Calculated properties

compound; symmetry; functional; result
Cs₆ZnFeO₅; #8; r2SCAN+U+rVV10; [101] hole mass 18 m_0
tetragonal copper nitroprusside (CuFe(NO)(CN)₅); -; r2SCAN meta-GGA; effective mass of holes in the c direction 25 m_0
NaP₄N₇; #31; r2SCAN meta-GGA; "effective mass of holes in the c direction 1.9 m_0; a-axis hole mass mh,a 5.3 m_0; mh* along b 14 m_0"
RbTlPtF₆; #149; r2SCAN meta-GGA; "effective hole mass parallel to the ab plane 13 m_0; effective mass of holes in the c direction 11 m_0"
Na2CaZrO4; P2/m; r2SCAN meta-GGA; "mh* along b 0.82 m_0; a-axis hole mass mh,a 1.8 m_0; hole effective mass perpendicular to the ab plane 30 m_0"
MgMnO₂; #11; r2SCAN+U; "mh* along b 1.9 m_0; hole effective mass at 10° from [101̄] 7.4 m_0; hole effective mass at 10° from [101] 24 m_0"
Cs₆ZnCl₈; #148; r2SCAN+rVV10; "effective hole mass parallel to the ab plane 10 m_0; effective mass of holes in the c direction 11 m_0"
AcHICl; #160; r2SCAN+rVV10; "effective hole mass parallel to the ab plane 1.6 m_0; effective mass of holes in the c direction 12 m_0"
Cs₂YbCl₄; #139; r2SCAN+rVV10; effective hole mass parallel to the ab plane 34 m_0
YCuMg14O16; P4/mmm; r2SCAN meta-GGA; effective mass of holes in the c direction 1.3 m_0
FrSnS₃; #2; r2SCAN+rVV10; "effective mass of holes at 22° to the bc-plane normal 2.6 m_0; hole effective mass at 17° from [111̄] 5.8 m_0; hole effective mass at 14° from [11̄1̄] 22 m_0"
RbZn₂AsH₂; #63; r2SCAN meta-GGA; "a-axis hole mass mh,a 0.51 m_0; effective mass of holes in the c direction 1.6 m_0; mh* along b 6.1 m_0"
Mn₂CrO₄; #2; r2SCAN+U; "hole effective mass at 19° from [101̄] 1.6 m_0; hole effective mass at 20° from [11̄0] 3.2 m_0; hole effective mass at 5° from [111] 24 m_0"
BaAgTaS₄; #11; r2SCAN+rVV10; "effective mass of holes at 7° to the bc-plane normal 1.0 m_0; mh* along b 2.2 m_0; mh at 7° to [001] 3.0 m_0"
Cs₂NpI₅Br; #107; r2SCAN+rVV10; "effective hole mass parallel to the ab plane 4.5 m_0; effective mass of holes in the c direction 6.2 m_0"
K₃Ba₂NpS₆; #12; r2SCAN+rVV10; a-axis hole mass mh,a 3.8 m_0
K2MnF5; C2/c; r2SCAN+U; effective mass of holes in the c direction 1.8 m_0
La₃ZnGaSe₇; #173; r2SCAN+rVV10; "effective hole mass parallel to the ab plane 1.7 m_0; effective mass of holes in the c direction 0.35 m_0"
Ag₃Mg₂F₇; #139; r2SCAN meta-GGA; effective hole mass parallel to the ab plane 5.5 m_0
U(PO₄)F; #62; r2SCAN+U; "mh* along b 18 m_0; a-axis hole mass mh,a 19 m_0"
Li₂ScInS₄; #10; r2SCAN meta-GGA; "mh* along b 0.67 m_0; mh at 9° to [001] 1.1 m_0; effective mass of holes at 9° to the bc-plane normal 1.5 m_0"
monoclinic Sm₂SiO₄Te; -; r2SCAN meta-GGA; "effective mass of holes in the c direction 0.34 m_0; mh* along b 0.94 m_0"
SrBiO(BO3); C2/m; r2SCAN meta-GGA; "mh* along b 1.4 m_0; hole effective mass at 25° from [101̄] 13 m_0"
C₁₁H₁₅NO₂; #4; r2SCAN+rVV10; "hole effective mass at 3° from [101] 4.6 m_0; mh* along b 6.1 m_0; effective mass of holes at 22° to the a-axis 22 m_0"
C₁₆H₁₀N₄O₄; #2; r2SCAN+rVV10; "effective mass of holes at 3° to the a-axis 4.9 m_0; hole effective mass at 17° from [111] 16 m_0"
K₃CuTe₂; #167; r2SCAN+rVV10; "effective hole mass parallel to the ab plane 6.9 m_0; effective mass of holes in the c direction 1.8 m_0"
BaBi2B4O10; P21/c; r2SCAN meta-GGA; "mh at 2° to [001] 2.1 m_0; mh* along b 5.1 m_0; effective mass of holes at 2° to the bc-plane normal 9.0 m_0"
CsVCl₁₄; #5; r2SCAN+rVV10; hole effective mass at 22° from [101] 11 m_0
PbRuF₇; #2; r2SCAN+rVV10; "mh at 9° to [001] 4.1 m_0; hole effective mass at 10° from the normal to the ac plane 8.1 m_0; effective hole mass mh along the reciprocal axis a* 37 m_0"
CsRb₂Ag₃P₂; #166; r2SCAN+rVV10; "effective hole mass parallel to the ab plane 0.80 m_0; effective mass of holes in the c direction 1.3 m_0"
YInSnCl₆; #149; r2SCAN+rVV10; "effective hole mass parallel to the ab plane 1.2 m_0; effective mass of holes in the c direction 3.2 m_0"
C₁₃H₂₀O₇; #4; r2SCAN+rVV10; "mh* along b 22 m_0; [101̄] hole mass 33 m_0"